First-principles data

We ran r2SCAN on B on Be's site in wurtzite BeO in P63mc (charge -3) (remark: such values missed their lab check, which had only other elements; functionals differ on Be's initial-state shifts) and found that its initial-state Be 1s core-level binding energy shift relative to the pristine crystal for an atom 1.9 Å from the defect center is -2.11 eV, its initial-state Be 1s core-level binding energy shift relative to the pristine crystal for an atom 2.2 Å from the defect center is -1.88 eV, its initial-state Be 1s core-level binding energy shift relative to the pristine crystal for an atom 2.3 Å from the defect center is -2.47 eV, its initial-state Be 1s core-level binding energy shift relative to the pristine crystal for an atom 2.4 Å from the defect center is -1.64 eV, its initial-state Be 1s core-level binding-energy shift relative to the perfect crystal (single atom 2.5 Å from the defect center, lower value of the 2 inequivalent sites at that distance) is -2.23 eV and its initial-state Be 1s core-level binding energy shift relative to the pristine crystal for an atom 2.5 Å from the defect center (higher value of 2 inequivalent site types at that distance) is -1.57 eV.